{"compound": "Sc2Ir5B3", "space_group": "P4/mbm", "method": "r2SCAN", "theoretical density [g/cm³]": 14.46, "cohesive energy per atom [eV atom⁻¹]": 6.95, "electronic DOS g(EF) [per eV per atom]": 0.123}
{"compound": "Cs5AgS2 (cesium silver sulfide)", "space_group": "Imm2", "method": "PBE", "theoretical density [g/cm³]": 3.17, "signed distance to the hull of all other phases (positive above) [meV per atom]": 50, "cohesive energy per atom [eV atom⁻¹]": 2.25}
{"compound": "BaAl2Se4 (barium aluminum selenide)", "space_group": "I422", "method": "r2SCAN", "theoretical density [g/cm³]": 4.13, "cohesive energy per atom [eV atom⁻¹]": 4.28, "expt.": "BaAl2Se4 (P4/nnc): density = 4.18 g/cm³ (directly measured density)"}
{"compound": "BaFe4S7", "space_group": "Cm", "method": "r2SCAN", "theoretical density [g/cm³]": 3.61, "cohesive energy per atom [eV atom⁻¹]": 4.29}
{"compound": "RbCrSb (rubidium chromium antimonide)", "space_group": "P4/nmm", "method": "r2SCAN+rVV10", "theoretical density [g/cm³]": 4.54, "cohesive energy per atom [eV atom⁻¹]": 2.75, "electronic DOS g(EF) [per eV per atom]": 0.455}
{"compound": "ordered Cd0.5Zn0.5Cl2", "space_group": "P2/c", "method": "r2SCAN+rVV10", "theoretical density [g/cm³]": 3.87, "signed distance to the hull of all other phases (positive above) [meV per atom]": 18, "cohesive energy per atom [eV atom⁻¹]": 2.78}
{"compound": "Co2CrBr6 (cobalt chromium bromide)", "space_group": "Pnn2", "method": "r2SCAN+U+rVV10", "theoretical density [g/cm³]": 4.90}
{"compound": "Li-Mg-Pd compound LiMgPd2", "space_group": "Fm-3m", "method": "PBE", "theoretical density [g/cm³]": 6.82, "signed distance to the hull of all other phases (positive above) [meV per atom]": -32, "cohesive energy per atom [eV atom⁻¹]": 3.25, "electronic DOS g(EF) [per eV per atom]": 0.20}
{"compound": "GaMn2C MAX phase", "space_group": "P63/mmc", "method": "r2SCAN", "theoretical density [g/cm³]": 7.05, "signed distance to the hull of all other phases (positive above) [meV per atom]": -21, "cohesive energy per atom [eV atom⁻¹]": 4.40, "electronic DOS g(EF) [per eV per atom]": 0.39, "expt.": "density = 6.96 g/cm³ (theoretical density from lattice parameters)"}
{"compound": "TaInS3I", "space_group": "P21", "method": "r2SCAN+rVV10", "theoretical density [g/cm³]": 5.23, "signed distance to the hull of all other phases (positive above) [meV per atom]": 50, "cohesive energy per atom [eV atom⁻¹]": 4.52, "electronic DOS g(EF) [per eV per atom]": 0.29}
{"compound": "PbPF7", "space_group": "P-1", "method": "r2SCAN+rVV10", "theoretical density [g/cm³]": 5.67, "signed distance to the hull of all other phases (positive above) [meV per atom]": -47, "cohesive energy per atom [eV atom⁻¹]": 4.25}
{"compound": "La3YN4 (lanthanum yttrium nitride)", "space_group": "R-3m", "method": "r2SCAN", "theoretical density [g/cm³]": 6.62, "signed distance to the hull of all other phases (positive above) [meV per atom]": 35, "cohesive energy per atom [eV atom⁻¹]": 5.98}
{"compound": "Ba2PrMoO6 (barium praseodymium molybdenum oxide)", "space_group": "C2/m", "method": "r2SCAN+U", "theoretical density [g/cm³]": 6.36, "signed distance to the hull of all other phases (positive above) [meV per atom]": 13}
{"compound": "SrVReO6 (strontium vanadium rhenium oxide)", "space_group": "P4/nmm", "method": "r2SCAN+U", "theoretical density [g/cm³]": 6.25, "signed distance to the hull of all other phases (positive above) [meV per atom]": 54, "electronic DOS g(EF) [per eV per atom]": 0.13}
{"compound": "SrMn2O4 (strontium manganese oxide)", "space_group": "Ama2", "method": "r2SCAN+U+rVV10", "theoretical density [g/cm³]": 5.32, "signed distance to the hull of all other phases (positive above) [meV per atom]": 37}
{"compound": "Sr2CaBe3Ge3 (strontium calcium beryllium germanide)", "space_group": "P-6m2", "method": "r2SCAN", "theoretical density [g/cm³]": 4.01, "signed distance to the hull of all other phases (positive above) [meV per atom]": 39, "cohesive energy per atom [eV atom⁻¹]": 3.65, "electronic DOS g(EF) [per eV per atom]": 0.30}
{"compound": "Na5InS4 (sodium indium sulfide)", "space_group": "P21/m", "method": "r2SCAN+rVV10", "theoretical density [g/cm³]": 2.62, "signed distance to the hull of all other phases (positive above) [meV per atom]": -15, "cohesive energy per atom [eV atom⁻¹]": 3.29}
{"compound": "Rb2HfF6 (rubidium hexafluorohafnate)", "space_group": "Fm-3m", "method": "r2SCAN", "theoretical density [g/cm³]": 4.52, "cohesive energy per atom [eV atom⁻¹]": 5.11}
{"compound": "FeNbO4 (iron(III) niobate)", "space_group": "I-4m2", "method": "r2SCAN+rVV10", "theoretical density [g/cm³]": 4.83, "signed distance to the hull of all other phases (positive above) [meV per atom]": 51, "cohesive energy per atom [eV atom⁻¹]": 6.24}
{"compound": "Sr2WO5 (strontium tungsten oxide)", "space_group": "P21/m", "method": "r2SCAN", "theoretical density [g/cm³]": 5.49, "cohesive energy per atom [eV atom⁻¹]": 6.07}
{"compound": "CNI", "space_group": "R3m", "method": "r2SCAN+D4", "theoretical density [g/cm³]": 3.27, "signed distance to the hull of all other phases (positive above) [meV per atom]": 595}
{"compound": "L21 InPd2Gd", "method": "PBE", "theoretical density [g/cm³]": 10.02, "signed distance to the hull of all other phases (positive above) [meV per atom]": 20, "cohesive energy per atom [eV atom⁻¹]": 4.13, "electronic DOS g(EF) [per eV per atom]": 0.57}
{"compound": "K3Zn2F7 (potassium zinc fluoride)", "space_group": "I4/mmm", "method": "PBE", "theoretical density [g/cm³]": 3.44, "signed distance to the hull of all other phases (positive above) [meV per atom]": -1, "cohesive energy per atom [eV atom⁻¹]": 3.66}
{"compound": "Ir2PdSi (iridium palladium silicide)", "space_group": "I4/mcm", "method": "PBE", "theoretical density [g/cm³]": 15.18, "signed distance to the hull of all other phases (positive above) [meV per atom]": 48, "cohesive energy per atom [eV atom⁻¹]": 6.15, "electronic DOS g(EF) [per eV per atom]": 0.57}
{"compound": "Ag2La2O2Br5", "space_group": "C2/m", "method": "r2SCAN", "theoretical density [g/cm³]": 5.67, "signed distance to the hull of all other phases (positive above) [meV per atom]": 26, "cohesive energy per atom [eV atom⁻¹]": 4.31}
{"compound": "Rb2Ni3S4 (rubidium nickel sulfide)", "space_group": "Fmmm", "method": "r2SCAN+rVV10", "theoretical density [g/cm³]": 4.06, "signed distance to the hull of all other phases (positive above) [meV per atom]": -79, "cohesive energy per atom [eV atom⁻¹]": 4.07}
{"compound": "AgI", "space_group": "P3121", "method": "r2SCAN+rVV10", "theoretical density [g/cm³]": 6.38, "cohesive energy per atom [eV atom⁻¹]": 2.56, "expt.": "AgI (phase not stated): density = 5.67 g/cm³ (298 K), cohesive energy = 108 kcal/mol"}
{"compound": "GaI2Br", "space_group": "C2/m", "method": "optB86b-vdW", "theoretical density [g/cm³]": 4.22, "signed distance to the hull of all other phases (positive above) [meV per atom]": 15}
{"compound": "NaMn2As2 (sodium manganese arsenide)", "space_group": "P4/nmm", "method": "r2SCAN", "theoretical density [g/cm³]": 3.91, "signed distance to the hull of all other phases (positive above) [meV per atom]": 126, "cohesive energy per atom [eV atom⁻¹]": 3.12, "electronic DOS g(EF) [per eV per atom]": 0.70}
{"compound": "Zr-V-W compound ZrVW", "space_group": "Cmcm", "method": "PBE", "theoretical density [g/cm³]": 10.25, "signed distance to the hull of all other phases (positive above) [meV per atom]": 6, "cohesive energy per atom [eV atom⁻¹]": 6.74, "electronic DOS g(EF) [per eV per atom]": 1.28}
{"compound": "POBr3 (phosphorus oxybromide)", "space_group": "Pnma", "method": "r2SCAN+rVV10", "theoretical density [g/cm³]": 3.49, "signed distance to the hull of all other phases (positive above) [meV per atom]": 3, "cohesive energy per atom [eV atom⁻¹]": 3.02, "expt.": "POBr3 (phase not stated): density = 3.342 g/cm³ (194 K)"}
{"compound": "Li3AlS3 (lithium aluminum sulfide)", "space_group": "P1", "method": "r2SCAN+rVV10", "theoretical density [g/cm³]": 1.92, "cohesive energy per atom [eV atom⁻¹]": 4.00}